Calculated properties

[HSE] VMnP in P4/nmm, No. 129: calculated energy band gap = 0.00 eV
[r²SCAN] CaCo4B in P6/mmm, No. 191: volume per atom = 12.6 A^3/atom
[r2SCAN+rVV10] GeSb2S4 in R-3m, No. 166: D_calc = 4.59 g/cm3, signed distance to the hull of all other phases (positive above) = 95 meV atom⁻¹, cohesive energy per atom = 3.36 eV atom⁻¹
[r²SCAN] SrCe2O4 in Cc, No. 9 (remark: the magnetic order is undecided): largest local moment = 0.93 μB, saturation magnetization = 0.22 T, energy by which FM order is favored over the best competing order = 1 meV per magnetic atom
[r²SCAN] Ti6TaC7 in R-3, No. 148: volume per atom = 10.3 A^3/atom
[DD-r2SCANH with spin-orbit coupling] CdSiN2 in Pna21, No. 33: offset of the lowest direct gap above the band gap computed with DD-r²SCANH = 0.54 eV
[r²SCAN] Sr2LaW2N6 in I4/mmm: volume per atom = 14.8 A^3/atom
[r²SCAN] Ca24PdSn3O30(O2) in P4mm, No. 99, (110) facet: surface formation energy = 1.44 J m-2
[r2SCAN+rVV10] Cs6Tl2YTe4F23 in P-1, No. 2: total magnetic moment per atom = 0.00 μB per atom
[r²SCAN] Ba2Nb7H2O8 in I4/mmm, No. 139: total magnetic moment per atom = 0.00 μB per atom
[r²SCAN] Sc8Ti31RuN40 in P4/m, No. 83: total magnetic moment per atom = 0.00 μB per atom
[r²SCAN] Ca8Mn15SiBP15 in P1, No. 1: bulk modulus K = 65 GPa